HSE06 hybrid DFT run on La₄GaSb(100) surface in No. 15, 8.2 Å film finished: density of states within about 0.2 eV of the Fermi energy = 1.003 states/eV per atom